{"compound": "ordered Ba₀.₅Sr₀.₅AuSi", "space_group": "P-6m2, No. 187", "system": "SL with (m, n) = (1, 1)", "method": "r²SCAN", "volume [Å³/atom]": 25.8}
{"compound": "Cu₆InSn", "space_group": "P4/nmm, No. 129", "system": "SL with (m, n) = (2, 2)", "method": "PET-OMAD-S (machine-learned potential)", "volume [Å³/atom]": 13.7}
{"compound": "TiTaV₂Ge₂", "space_group": "P4mm, No. 99", "method": "PET-OMat-S (machine-learned potential)", "volume [Å³/atom]": 15.3}
{"compound": "AgCuAuInBi₂", "space_group": "Pmm2, No. 25", "system": "SL with (m, n) = (1, 1)", "method": "r²SCAN", "volume [Å³/atom]": 23.8}
{"compound": "Cu₂Ni₂InSb", "space_group": "P-4m2, No. 115", "system": "SL with (m, n) = (2, 2)", "method": "r²SCAN", "volume [Å³/atom]": 14.5}
{"compound": "ZrTiTaVN₂", "space_group": "Pma2, No. 28", "system": "SL with (m, n) = (2, 2)", "method": "r²SCAN", "volume [Å³/atom]": 12.8}
{"compound": "YSc2Pd3", "space_group": "P4/mmm", "method": "PBEsol", "volume [Å³/atom]": 18.5}
{"compound": "ordered AgAl₀.₅In₀.₅Se₂", "space_group": "P2₁, No. 4", "system": "SL with (m, n) = (2, 2)", "method": "PET-OMat-S (machine-learned potential)", "volume [Å³/atom]": 27.5}
{"compound": "Zn₂Hg₄TeSSe₄", "space_group": "Cm, No. 8", "system": "SL with (m, n) = (1, 1)", "method": "r²SCAN", "volume [Å³/atom]": 27.5}
{"compound": "PdPtIn₃Ga", "space_group": "Pma2, No. 28", "system": "SL with (m, n) = (2, 2)", "method": "r²SCAN", "remark": "doubtful: differences from other cells or methods may come from unequal k-meshes, smearings or other settings", "volume [Å³/atom]": 20.9}
{"compound": "Nb₂IrPtSi₂", "space_group": "P2₁/c, No. 14", "system": "SL with (m, n) = (2, 2)", "method": "PET-OMat-S (machine-learned potential)", "volume [Å³/atom]": 15.2}
{"compound": "Na₂TiCrSe₄", "space_group": "P2/m, No. 10", "method": "MACE-MPA-0 (machine-learned potential)", "volume [Å³/atom]": 21.5}
{"compound": "Fe₆ScAlN", "space_group": "P4mm, No. 99", "system": "SL with (m, n) = (1, 1)", "method": "PBEsol", "volume [Å³/atom]": 11.1}
{"compound": "V₂IrRh", "space_group": "Cmmm, No. 65", "system": "SL with (m, n) = (1, 1)", "method": "r²SCAN", "volume [Å³/atom]": 13.5}
{"compound": "ordered RuCoCuAl₀.₅Ga₀.₅", "space_group": "P4mm, No. 99", "system": "SL with (m, n) = (1, 1)", "method": "HSE06", "remark": "doubtful", "volume [Å³/atom]": 12.9}
{"compound": "WBC", "space_group": "P2/c, No. 13", "system": "SL with (m, n) = (2, 2)", "method": "PBEsol", "volume [Å³/atom]": 8.9}